{"formula": "fluorite calcium difluoride", "case": "pair made of O at the F position and a F vacancy, in its lowest form at each charge", "xc": "DD-r²SCAN", "remark": "the supercell may bias an open shell's anisotropy; not checked against measurements", "min eig(Pij), elastic dipole tensor, q = -1, EF − E_VBM = 0 (positive for expansion) [eV]": 3.1, "intermediate principal value of the force dipole tensor (elastic dipole, positive for dilation of the crystal) in the -1 charge state, EF at the valence band top [eV]": 3.7, "P_max(q = -1, EF = E_VBM), largest eigenvalue of the elastic dipole tensor (positive = expansion) [eV]": 4.1}
{"formula": "cubic zinc monosulfide", "case": "Sc at the Zn position, in its lowest form at each charge", "xc": "DFT-HSE06", "remark": "not checked against measurements", "lowest eigenvalue of the elastic dipole tensor in charge state 0 (positive for lattice expansion) [eV]": 5.2, "middle principal value of the elastic dipole tensor Pij at q = 0 (positive = expands the crystal) [eV]": 5.2, "P1 in the 0 charge state (elastic dipole principal values ordered P1 ≥ P2 ≥ P3, positive for dilatation of the crystal) [eV]": 6.3}